YUO4 (I41/amd) was studied in optPBE-vdW (remark: doubtful), where its mean density of states in a window of roughly ±0.4 eV centred on EF equals 0.738 states/eV per atom and its spin polarisation near the Fermi level equals 81.60 %.

Zn substituting for Cu (site 1 of 3) in Pt3Cu5 (Cmmm) (1 in 20) was studied in PBEsol, where its mean density of states in a window of roughly ±0.4 eV centred on EF equals 0.680 states/eV per atom.

Sc3Rh2 (P-3m1) was studied in PET-OMat-S (machine-learned potential), where its Voigt–Reuss–Hill shear modulus equals 27.06 GPa, its VRH-averaged elastic modulus E equals 74.61 GPa, its stiffness matrix element C11 equals 140.3 GPa, its stiffness matrix element C12 equals 83.19 GPa, its stiffness matrix element C13 equals 87.11 GPa and its stiffness matrix element C33 equals 125.1 GPa.

Within optB86b-vdW, the (100) surface of BPSe4 (I-4) (5.6 Å film) is found to have an ionization energy of 5.77 eV.

A (110)-oriented surface of Sc2CuS (Cmcm) (10.5 Å thick) was studied in optB88-vdW, where its mean density of states in a window of roughly ±0.2 eV centred on EF equals 0.771 states/eV per atom.

Within PBEsol, Hf substituting for Al (6-fold site) in Pt2Al3 (P-3m1) (1 in 18) is found to have a mean density of states in a window of roughly ±0.4 eV centred on EF of 0.223 states/eV per atom.

Within LDA, a neutral Mn-on-Pt antisite (next to 1 Mn and 11 Pt) in MnPt8 (I4/mmm) (27-atom cell) (remark: doubtful) is found to have a cell spin magnetic moment of 15.74 μ_B.

Co substituting for Cr (site 2 of 2) in Cr4AuGeC2 (P-6m2) (1 in 16) was studied in r²SCAN (remark: doubtful: the cells may be in different spin or electronic states, so their differences needn't come from the stated change), where its mean density of states in a window of roughly ±0.4 eV centred on EF equals 0.705 states/eV per atom and its cell spin magnetic moment equals 23.98 μ_B.